DFT results

HfZrTa2Si2 (I4mm) by vdW-DF-cx → density of states within about 0.2 eV of the Fermi level 0.493 states/eV per atom
Mg2Zn3S3Te2 (R3m, #160) by HSE06 → theoretical smallest direct gap 1.574 eV
ordered W0.5Mo0.5Pt (P4/mmm, #123), lattice parameters set to WMoRh2 values by r2SCAN → density of states within about 0.2 eV of the Fermi level 0.891 states/eV per atom
lead tin selenide Pb3SnSe4 (Cmmm, #65) by optB88-vdW → formation energy -0.63 eV/atom
Sc2Rh4CuPtB2 (I4/mmm, #139) by PET-MAD-S 1.6 (machine-learned potential) → volume 13.7 Å³/atom
potassium phosphide (K3P) (P6/mmm, #191) by PET-OMat-S (machine-learned potential) → volume 47.6 Å³/atom
sodium dysprosium sulfide NaDyS2 (R-3m, #166), +1% biaxial strain parallel to (11-20) by PBEsol → lowest optical phonon at the zone centre (negative if imaginary) 113.8 cm⁻¹
Cs2PtCl2Br2 (Pmm2, #25), -1% biaxial strain parallel to (001) by r2SCAN → static dielectric constant 4.7
potassium hexafluorotantalate (KTaF6) (Fm-3m, #225) by r2SCAN → mean electronic relative permittivity 1.684, long-wavelength refractive index (mean over directions) 1.298, birefringence (extraordinary less ordinary index) 0.000
Mg4SnGeO8 (F-43m, #216) by MACE-MPA-0 (machine-learned potential) → longitudinal speed of sound in a polycrystal 7.647 km/s, transverse speed of sound in a polycrystal 4.222 km/s, elastic Debye temperature 627.8 K
intermetallic NbCu3 (P4/mmm, #123) by rSCAN → density of states within about 0.2 eV of the Fermi level 0.500 states/eV per atom, mean Fermi velocity 5.464 10⁵ m/s
barium silver germanide BaAg3Ge (I4mm, #107) by WC → volume 23.3 Å³/atom